At the r²SCAN level, the (110) face of cubic OsGe in P213 shows a surface energy of 1.78 J m-2.
At the r²SCAN level, the (21-32) face of hexagonal tricalcium silicate in P63mc (remark: perhaps lowered by a distortion) shows a surface energy of 1.38 J m-2.
At the r2SCAN+rVV10 level, the (110) face of cubic Cs2HgAlBr6 in Fm-3m (remark: perhaps lowered by a distortion) shows a surface energy of 0.16 J m-2.
At the r²SCAN level, the (112) face of orthorhombic Pr3GaSi3 in Imm2 shows a surface energy of 0.99 J m-2.
At the r²SCAN level, the (011) surface of Sm3Mg4Ga4 in Immm shows a surface energy of 1.18 J m-2.
At the r²SCAN level, the (20-1) surface of Y4Zr3O12 in P1 shows a surface energy of 1.12 J m-2.
At the r²SCAN level, the (001) face of monoclinic Ag2Al2Te3Se in C2 shows a surface energy of 0.35 J m-2.
According to r²SCAN, the (201) face of monoclinic Sc2V3O8 in C2 (remark: may be polar) has a surface energy of 1.00 J m-2.
According to r2SCAN+rVV10, the (112) surface of LiSiBO4 in I-4 has a surface energy of 1.45 J m-2.
According to r2SCAN+U, the (11-20) face of hexagonal Ba2CrNbO6 in P63/mmc (remark: may be polar) has a surface energy of 2.10 J m-2.
At the r2SCAN+rVV10 level, the (110) face of orthorhombic Na3Cd4 in Immm shows a surface energy of 0.41 J m-2.
According to r2SCAN+rVV10, the (230) face of monoclinic AgCuHgSiS4 in Pc (remark: perhaps lowered by a distortion) has a surface energy of 0.45 J m-2.
According to r2SCAN+rVV10, the (103) face of tetragonal CuBe2GaTe4 in I-4 has a surface energy of 0.65 J m-2.
At the r²SCAN level, the (201) face of α-cobalt orthosilicate (remark: may be polar) shows a surface energy of 1.18 J m-2.
At the r²SCAN level, the (112) surface of MoPd7 in C2/m shows a surface energy of 1.72 J m-2.
According to r2SCAN+rVV10, the (11-23) surface of NaAuTe in P63/mmc has a surface energy of 0.38 J m-2.
According to r²SCAN, the (100) face of orthorhombic BaCdGa4O8 in Imm2 has a surface energy of 1.13 J m-2.
At the r2SCAN+rVV10 level, the (001) face of tetragonal lanthanum oxytelluride in I4/mmm (remark: may be polar) shows a surface energy of 1.78 J m-2.
At the r²SCAN level, the (101) face of orthorhombic Ca2Pt2Ag in Immm shows a surface energy of 1.03 J m-2.
At the r²SCAN level, the (131) face of orthorhombic V3C in Cmcm shows a surface energy of 3.05 J m-2.
According to r²SCAN, the (011) face of orthorhombic lithium tantalate in Pnma has a surface energy of 0.75 J m-2.
At the r²SCAN level, the (10-11) surface of TiNb3O6 in R-3 shows a surface energy of 0.92 J m-2.
At the r2SCAN+U level, the (311) face of spinel mercury chromite (remark: may be polar) shows a surface energy of 1.49 J m-2.
At the r2SCAN+rVV10 level, the (11-23) face of rhombohedral Nb2CuAl3 in R-3m shows a surface energy of 2.54 J m-2.
According to r²SCAN, the (116) surface of YThCo4B4 in P4/mmm (no spin) has a surface energy of 2.27 J m-2.
At the r²SCAN level, the (10-10) face of hexagonal ScHf3 in P63/mmc shows a surface energy of 1.79 J m-2.
According to r²SCAN, the (100) face of monoclinic LaTaN3 in C2/m has a surface energy of 0.98 J m-2.
According to r²SCAN, the (21-31) face of hexagonal AuPb in P63/mmc has a surface energy of 0.59 J m-2.
At the r²SCAN level, the (150) surface of Hf3GaC in Cmcm shows a surface energy of 2.18 J m-2.
According to r²SCAN, the (11-20) face of rhombohedral Mn3FeS6 in R-3 has a surface energy of 0.51 J m-2.
According to r²SCAN, the (001) surface of Ta2GaSb3 in P-4m2 has a surface energy of 0.99 J m-2.
At the GGA-PBEsol level, the (001) face of tetragonal Ba3Lu2O6 in I4/mmm shows a surface energy of 0.68 J m-2.